Computed values

1. SnGeSiO6 (P312), neutral O self-interstitial (O_i), 27-atom simulation cell: r2SCAN maximum atomic displacement in the host lattice 0.701 Å
2. Y3AgIn5 (P31m), neutral H at an interstitial site (H_i), 27-atom simulation cell: r2SCAN maximum atomic displacement in the host lattice 0.189 Å
3. HfZr6In (P-6m2), neutral In self-interstitial (In_i), 24-atom simulation cell: r2SCAN maximum atomic displacement in the host lattice 1.921 Å
4. Sc3Ga (Pm-3m), neutral O interstitial, 32-atom cell: r2SCAN maximum atomic displacement in the host lattice 0.014 Å